DFT results

Calculations on Pd6Pt3Al (space group P2_1/m) with r²SCAN yield a n(Pd 4d) per atom summed over filled states of 9.3, a normalized first moment of the occupied Pd 4d projected density of states about EF of -2.85 eV, a n(Pt 5d) per atom summed over filled states of 9.0, a normalized first moment of the occupied Pt 5d projected density of states about EF of -2.94 eV, a n(Al 3p) per atom summed over filled states of 2.0 and a normalized first moment of the occupied Al 3p projected density of states about EF of -4.13 eV.
With r²SCAN+rVV10, we obtain for Cs2Ba3Cu2Sb2S10 (space group C2/m) a n(Cs 5p) per atom summed over filled states of 6.0, an occupied Cs 5p band center relative to the valence band maximum of -8.60 eV, a n(Ba 5p) per atom summed over filled states of 6.0, an occupied Ba 5p band center relative to the valence band maximum of -12.86 eV, a n(Cu 3d) per atom summed over filled states of 9.7 and an occupied Cu 3d band center relative to the valence band maximum of -1.88 eV.
With r²SCAN, we obtain for weberite-type Gd3TaO7 (space group C222_1) a n(Gd 5d) per atom summed over filled states of 1.1, an occupied Gd 5d band center relative to the valence band maximum of -2.52 eV, a n(Gd 4f) per atom summed over filled states of 7.1, an occupied Gd 4f band center relative to the valence band maximum of -2.29 eV, a n(Ta 5d) per atom summed over filled states of 2.3 and an occupied Ta 5d band center relative to the valence band maximum of -3.99 eV.
With r²SCAN+rVV10, we obtain for Tl2SrUS4 (space group P2/m) a n(Tl 6s) per atom summed over filled states of 1.9, an occupied Tl 6s band center relative to the valence band maximum of -4.99 eV, a n(Tl 6p) per atom summed over filled states of 0.9, a n(U 6d) per atom summed over filled states of 2.3, a n(U 5f) per atom summed over filled states of 2.9 and an occupied U 5f band center relative to the valence band maximum of -0.94 eV.
With r²SCAN+rVV10, we obtain for Sn6As2TeS3 (space group C2/m) a n(Sn 5s) per atom summed over filled states of 1.7, a normalized first moment of the occupied Sn 5s projected density of states about EF of -6.29 eV, a n(Sn 5p) per atom summed over filled states of 1.9, a n(As 4s) per atom summed over filled states of 1.7, a normalized first moment of the occupied As 4s projected density of states about EF of -10.81 eV and a n(As 4p) per atom summed over filled states of 3.6.
Calculations on Fe2Al (space group C2/m) with r²SCAN yield a n(Fe 3d) per atom summed over filled states of 6.8, a normalized first moment of the occupied Fe 3d projected density of states about EF of -2.70 eV, a n(Al 3p) per atom summed over filled states of 2.6 and a normalized first moment of the occupied Al 3p projected density of states about EF of -4.07 eV.
With r²SCAN+rVV10, we obtain for Pb5SnBr12 (space group C2/m) a n(Br 4p) per atom summed over filled states of 5.4 and an occupied Br 4p band center relative to the valence band maximum of -2.12 eV.
Calculations on Zr4As3P (space group P-3m1) with r²SCAN yield a n(Zr 4d) per atom summed over filled states of 3.1, a normalized first moment of the occupied Zr 4d projected density of states about EF of -3.07 eV, a n(As 4s) per atom summed over filled states of 1.5, a normalized first moment of the occupied As 4s projected density of states about EF of -11.57 eV, a n(As 4p) per atom summed over filled states of 3.8 and a normalized first moment of the occupied As 4p projected density of states about EF of -3.62 eV.
With r²SCAN, we obtain for Sc6PtAu5 (space group Immm) a n(Sc 3d) per atom summed over filled states of 1.8, a normalized first moment of the occupied Sc 3d projected density of states about EF of -2.56 eV, a n(Pt 5d) per atom summed over filled states of 9.0, a normalized first moment of the occupied Pt 5d projected density of states about EF of -3.67 eV, a n(Au 5d) per atom summed over filled states of 9.6 and a normalized first moment of the occupied Au 5d projected density of states about EF of -5.24 eV.
With r²SCAN, we obtain for HfCu2P2 (space group P-3m1) a n(Hf 5d) per atom summed over filled states of 3.1, a normalized first moment of the occupied Hf 5d projected density of states about EF of -4.14 eV, a n(Cu 3d) per atom summed over filled states of 9.7, a normalized first moment of the occupied Cu 3d projected density of states about EF of -3.94 eV, a n(P 3p) per atom summed over filled states of 4.1 and a normalized first moment of the occupied P 3p projected density of states about EF of -4.64 eV.
With r²SCAN, we obtain for FePd9Sb2 (space group P4/mmm) a n(Fe 3d) per atom summed over filled states of 6.3, a normalized first moment of the occupied Fe 3d projected density of states about EF of -4.23 eV, a n(Pd 4d) per atom summed over filled states of 9.4, a normalized first moment of the occupied Pd 4d projected density of states about EF of -3.02 eV, a n(Sb 5s) per atom summed over filled states of 1.6 and a normalized first moment of the occupied Sb 5s projected density of states about EF of -10.05 eV.
Calculations on Ni6SnGe (space group P-6m2) with r²SCAN yield a n(Ge 4s) per atom summed over filled states of 1.5, a normalized first moment of the occupied Ge 4s projected density of states about EF of -9.73 eV, a n(Ge 4p) per atom summed over filled states of 3.1 and a normalized first moment of the occupied Ge 4p projected density of states about EF of -4.65 eV.
With r²SCAN+rVV10, we obtain for CsRbTlSb (space group Imm2) a n(Cs 5p) per atom summed over filled states of 5.9, an occupied Cs 5p band center relative to the valence band maximum of -10.09 eV, a n(Rb 4p) per atom summed over filled states of 6.0, an occupied Rb 4p band center relative to the valence band maximum of -13.02 eV, a n(Tl 6s) per atom summed over filled states of 1.7 and an occupied Tl 6s band center relative to the valence band maximum of -6.22 eV.
With r²SCAN, we obtain for TbBS3 (space group Pna2_1) a n(Tb 5d) per atom summed over filled states of 1.7, a n(B 2p) per atom summed over filled states of 2.2, a n(S 3p) per atom summed over filled states of 4.5 and an occupied S 3p band center relative to the valence band maximum of -2.42 eV.
Calculations on Mn3Pa2O8 (space group C2/m) with r²SCAN+U yield a n(O 2p) per atom summed over filled states of 4.8 and an occupied O 2p band center relative to the valence band maximum of -3.72 eV.
With r²SCAN, we obtain for HfTi6In5 (space group Immm) a n(Hf 5d) per atom summed over filled states of 3.2, a normalized first moment of the occupied Hf 5d projected density of states about EF of -1.60 eV, a n(Ti 3d) per atom summed over filled states of 2.9, a normalized first moment of the occupied Ti 3d projected density of states about EF of -1.35 eV, a n(In 5s) per atom summed over filled states of 1.1 and a normalized first moment of the occupied In 5s projected density of states about EF of -6.29 eV.
With r²SCAN, we obtain for Zr3Rh4In (space group Pmma) a n(In 5p) per atom summed over filled states of 2.3 and a normalized first moment of the occupied In 5p projected density of states about EF of -3.48 eV.
Calculations on Ag2Au9Ga (space group P4/mmm) with r²SCAN yield a n(Ag 4d) per atom summed over filled states of 9.9, a normalized first moment of the occupied Ag 4d projected density of states about EF of -4.58 eV, a n(Au 5d) per atom summed over filled states of 9.7, a normalized first moment of the occupied Au 5d projected density of states about EF of -4.51 eV, a n(Ga 4s) per atom summed over filled states of 1.5 and a normalized first moment of the occupied Ga 4s projected density of states about EF of -6.50 eV.
Calculations on BaIrInGe (space group P4/nmm) with r²SCAN yield a n(Ba 5p) per atom summed over filled states of 6.0, a normalized first moment of the occupied Ba 5p projected density of states about EF of -14.09 eV, a n(Ir 5d) per atom summed over filled states of 8.2, a normalized first moment of the occupied Ir 5d projected density of states about EF of -3.04 eV, a n(In 5s) per atom summed over filled states of 1.3 and a normalized first moment of the occupied In 5s projected density of states about EF of -5.18 eV.
Calculations on NdVGe3 (space group P6_3/mmc) with r²SCAN yield a n(Nd 5d) per atom summed over filled states of 2.2, a normalized first moment of the occupied Nd 5d projected density of states about EF of -3.36 eV, a n(V 3d) per atom summed over filled states of 4.0, a normalized first moment of the occupied V 3d projected density of states about EF of -1.64 eV, a n(Ge 4s) per atom summed over filled states of 1.4 and a normalized first moment of the occupied Ge 4s projected density of states about EF of -8.87 eV.
Calculations on LiTlHPO3 (space group C2) with r²SCAN+rVV10 yield a n(P 3p) per atom summed over filled states of 1.5, an occupied P 3p band center relative to the valence band maximum of -5.30 eV, a n(O 2p) per atom summed over filled states of 5.1 and an occupied O 2p band center relative to the valence band maximum of -2.68 eV.
With r²SCAN, we obtain for KCuThS3 (space group Cmcm) a n(K 3p) per atom summed over filled states of 6.0, an occupied K 3p band center relative to the valence band maximum of -13.41 eV, a n(Cu 3d) per atom summed over filled states of 9.7, an occupied Cu 3d band center relative to the valence band maximum of -1.51 eV, a n(Th 6d) per atom summed over filled states of 2.3 and a n(Th 5f) per atom summed over filled states of 0.7.
With r²SCAN, we obtain for Li3Pt2Si (space group I4_1/amd) a n(Pt 5d) per atom summed over filled states of 9.2, a normalized first moment of the occupied Pt 5d projected density of states about EF of -3.56 eV, a n(Si 3p) per atom summed over filled states of 3.2 and a normalized first moment of the occupied Si 3p projected density of states about EF of -3.95 eV.
With r²SCAN+rVV10, we obtain for C7H5NO5 (space group P-1) a n(C 2p) per atom summed over filled states of 2.6, an occupied C 2p band center relative to the valence band maximum of -4.95 eV, a n(H 1s) per atom summed over filled states of 0.6, an occupied H 1s band center relative to the valence band maximum of -6.37 eV, a n(O 2p) per atom summed over filled states of 4.5 and an occupied O 2p band center relative to the valence band maximum of -3.93 eV.
Calculations on Cs3RbK4I8 (space group R-3m) with r²SCAN+rVV10 yield a n(I 5p) per atom summed over filled states of 5.7 and an occupied I 5p band center relative to the valence band maximum of -0.48 eV.
Calculations on Y3In3TiSe8 (space group R-3m) with r²SCAN+rVV10 yield a n(Y 4d) per atom summed over filled states of 1.8, a n(In 5s) per atom summed over filled states of 1.8, a normalized first moment of the occupied In 5s projected density of states about EF of -3.71 eV, a n(In 5p) per atom summed over filled states of 1.0, a n(Ti 3d) per atom summed over filled states of 2.6 and a normalized first moment of the occupied Ti 3d projected density of states about EF of -3.17 eV.
Calculations on C17H15NO2 (space group P-1) with r²SCAN+rVV10 yield a n(N 2p) per atom summed over filled states of 3.2 and an occupied N 2p band center relative to the valence band maximum of -5.33 eV.
With r²SCAN, we obtain for Cs3KTe2O8 (space group P-3m1) a n(Cs 5p) per atom summed over filled states of 5.9, an occupied Cs 5p band center relative to the valence band maximum of -5.66 eV, a n(K 3p) per atom summed over filled states of 6.0, an occupied K 3p band center relative to the valence band maximum of -10.70 eV, a n(Te 5s) per atom summed over filled states of 0.7 and an occupied Te 5s band center relative to the valence band maximum of -7.49 eV.
With r²SCAN+rVV10, we obtain for K2ZnTe2 (space group Ibam) a n(K 3p) per atom summed over filled states of 6.0, an occupied K 3p band center relative to the valence band maximum of -13.67 eV, a n(Zn 3d) per atom summed over filled states of 10, an occupied Zn 3d band center relative to the valence band maximum of -6.42 eV, a n(Te 5s) per atom summed over filled states of 1.8 and an occupied Te 5s band center relative to the valence band maximum of -9.98 eV.
With r²SCAN, we obtain for Sc10RuAl3 (space group P6_3/mmc) a n(Sc 3d) per atom summed over filled states of 1.8, a normalized first moment of the occupied Sc 3d projected density of states about EF of -1.23 eV, a n(Ru 4d) per atom summed over filled states of 7.6, a normalized first moment of the occupied Ru 4d projected density of states about EF of -2.50 eV, a n(Al 3p) per atom summed over filled states of 2.7 and a normalized first moment of the occupied Al 3p projected density of states about EF of -2.13 eV.
Calculations on Y2Rh4Zn2B (space group I4/mmm) with r²SCAN yield a n(Y 4d) per atom summed over filled states of 2.1, a normalized first moment of the occupied Y 4d projected density of states about EF of -3.18 eV, a n(Rh 4d) per atom summed over filled states of 8.4, a normalized first moment of the occupied Rh 4d projected density of states about EF of -2.84 eV, a n(Zn 3d) per atom summed over filled states of 9.9 and a normalized first moment of the occupied Zn 3d projected density of states about EF of -7.70 eV.
Calculations on K3Sb2(NO3)2F7 (space group C2/m) with r²SCAN yield a n(N 2p) per atom summed over filled states of 1.8, an occupied N 2p band center relative to the valence band maximum of -7.57 eV, a n(O 2p) per atom summed over filled states of 4.5, an occupied O 2p band center relative to the valence band maximum of -2.96 eV, a n(F 2p) per atom summed over filled states of 5.6 and an occupied F 2p band center relative to the valence band maximum of -3.56 eV.